DFT results

Formula, Symmetry, Case, Method, Static relative permittivity supplied to AMSET, Effective polar optical phonon energy [meV]
orthorhombic VCuK₂Te₄, "Fddd, No. 70", "temperature: 300, carriers: electrons, doping: 19", phonons at Γ and the response to a field (r²SCAN+rVV10), 14.2, 13